First-principles data

crystal & case & theory & mean Z* of N normal to the c axis [e] & mean Born effective charge of nitrogen parallel to the c axis [e] \\
\hline
wurtzite GaN alloyed with Ca and Ti at 16.7% and 16.7% of the cation sites, respectively & (0001) film, biaxial strain ε = 0%, one quasi-random cation arrangement in a Ga32Ca8Ti8N48 cell & r²SCAN+rVV10 & -2.79 & -2.90 \\
wurtzite AlN alloyed with Mg and Ti at 8.33% and 8.33% of the cation sites, respectively & (0001) film, biaxial strain ε = -3%, one quasi-random cation arrangement in an Al40Mg4Ti4N48 cell & r²SCAN+rVV10 & -2.58 & -2.74 \\
Ga-doped wurtzite Al0.75Sc0.25N with Ga on 16.7% of cation sites & relaxed lattice parameters and positions (zero stress), one Al28Sc12Ga8N48 SQS, no configurational averaging & r²SCAN+rVV10 & -2.72 & -2.87 \\
wurtzite Al0.67Sc0.33N with Y on 8.33% of the cation sites & (0001) film at 0% biaxial strain, one quasi-random Al28Sc16Y4N48 cell & r²SCAN+rVV10 & -2.83 & -2.97 \\
wurtzite AlN alloyed with Ca and Ti at 8.33% and 8.33% of the cation sites, respectively & (0001) film, biaxial strain ε = +3%, one quasi-random cation arrangement in an Al40Ca4Ti4N48 cell & r²SCAN+rVV10 & -2.63 & -2.85 \\
wurtzite AlN with Ga on 12.5% of the cation sites and Y on 12.5% of the cation sites & stress-free, one quasi-random Al36Ga6Y6N48 cell & r²SCAN+rVV10 & -2.66 & -2.79 \\
wurtzite AlN alloyed with Mg and Sn at 4.17% and 4.17% of the cation sites, respectively & relaxed lattice parameters and positions (zero stress), one Al44Mg2Sn2N48 SQS, no configurational averaging & r²SCAN+rVV10 & -2.53 & -2.69 \\
wurtzite AlN alloyed with Zn and Si at 25% and 25% of the cation sites, respectively & relaxed lattice parameters and positions (zero stress), one Al24Zn12Si12N48 SQS, no configurational averaging & r²SCAN+rVV10 & -2.55 & -2.67 \\